Q: What does r²SCAN give for a Ga atom (with a share of the trapped electrons; neighbours O at 1.85, 1.90 and 1.95 Å; nearest metal Ga at 2.44 Å; 1.77 Å from the defect) at an O vacancy (charge 0; the missing O was bonded to 2 In and 2 Ga; nearest metals Ga at 1.7 Å, Ga at 1.8 Å, In at 2.0 Å, In at 2.4 Å and In at 3.5 Å) in amorphous InGaZnO_x (In/Ga/Zn molar ratio 3/2/1) (remark: a learned potential made the glass; includes a lasting rearrangement of the glass)?
A: The change in atomic-sphere s occupancy Δns (same atom, with the defect minus without) is 0.08.

Task: estimate the r²SCAN result for a Zn atom (with a share of the trapped electrons; neighbours O at 1.93, 2.00 and 2.05 Å; nearest metal Zn at 2.53 Å; 3.89 Å from the defect) at interstitial H (charge -1; as a hydroxyl; nearest metals Ga at 2.5 Å, In at 2.7 Å, In at 3.0 Å, Ga at 3.1 Å and Zn at 3.1 Å) in amorphous InGaZnO_x (In/Ga/Zn molar ratio 1/2/1) (remark: a learned potential made the glass; it may ionize in a larger cell; metals trap two of the electrons, and in HSE06 such forms are almost never as stable as charge +1).
Answer: change in atomic-sphere s occupancy Δns (same atom, with the defect minus without) 0.07